Simulation summary

Task: estimate the optB88-vdW//rev-vdW-DF2 result for Nb5N6 in P63/mcm (remark: not checked against measurements).
Answer: enthalpy of formation -1.28 eV per atom

Task: estimate the rev-vdW-DF2 result for an adlayer of atomic Ta on Al-terminated Al3Ta(110) (1.4 nm² cell) (remark: lies above a mixture of thinner and denser layers in rev-vdW-DF2).
Answer: work function Φ at 2.9 nm⁻² 4.22 eV, layer-averaged Bader charge of the adsorbates at a surface density of 2.9 nm⁻² -0.54 e, work function Φ at 4.3 nm⁻² 4.15 eV, layer-averaged Bader charge of the adsorbates at a surface density of 4.3 nm⁻² -0.52 e, work function Φ at 7.2 nm⁻² 4.20 eV and layer-averaged Bader charge of the adsorbates at a surface density of 7.2 nm⁻² -0.34 e

Task: estimate the r²SCAN+rVV10 result for polar orthorhombic (Pca21) ZrO2 with Si on 6.25% of the cation sites ((001) film at -2% biaxial strain, one quasi-random Zr30Si2O64 cell, uniform polarization reversal with the polar and spacer layers swapping roles).
Answer: V_TS per cation 32.89 Å³ and calculated band-gap energy (at the transition state) 4.50 eV

Task: estimate the r2SCAN result for Pt migration by the vacancy mechanism in MoSi2 in I4/mmm (on Mo's site, paired with a vacancy of Mo, rich limits set by the pure elements or spontaneous vacancies, ignoring other compounds) (remark: this method missed its lab check; may not be converged with the cell's size; an upper bound; diffusion in real samples may be far faster).
Answer: E_a for diffusion, equilibrium c_v, Mo-rich 9.93 eV and E_a for diffusion, equilibrium c_v, Si-rich 8.52 eV